First-principles data

GaN [P63mc], H on N's site at the threading screw (c-type) dislocation, Burgers vector [0001], line along [0001], lowest core structure found, one defect per 10.4 Å of line
functional: r²SCAN
shortest bond length of H at the dislocation core in the +1 charge state: 1.02 Å
Löwdin charge on H at the dislocation core in charge state +1: 0.28 e
Hirshfeld magnetic moment of H at the dislocation core in charge state +1: 0.01 Bohr magnetons
distance of the lowest-energy site from the dislocation core centre, charge state +1: 0.7 Å
excess Voronoi cell volume in the defect-free core at its preferred segregation site (charge state +1): -3.9 %

molybdenum [Im-3m], interstitial H at the 1/2⟨111⟩ screw dislocation, b = 1/2⟨111⟩, ξ ∥ ⟨111⟩, defect repeated periodically every 8.1 Å along the line
functional: GGA-PBEsol
d$_{NN}$(H) at the dislocation core: 1.94 Å
Löwdin atomic charge of H at the dislocation core: -0.13 e
distance from the dislocation core center to the most stable site: 2.1 Å
excess Voronoi volume of the lowest-energy site, evaluated in the undecorated dislocation core: 2.4 %